First-principles data

Ga₂AlNP₂ in Imm2, no. 44, (100) facet, 3.6 Å thick by HSE06@PBE → ionisation energy 5.72 eV
SnO₂, (001)-oriented slab, approx. thickness 8 Å, V instead of the outermost Sn by HSE06 → ionisation energy 7.45 eV
MgZnTe₂ in R3m, no. 160, (112̄0) facet, 8.8 Å thick by PBE → ionisation energy 5.50 eV
MgZn₂Te₃ in P3m1, no. 156, (112̄0) facet, 6.5 Å thick by HSE06@PBE → ionisation energy 5.87 eV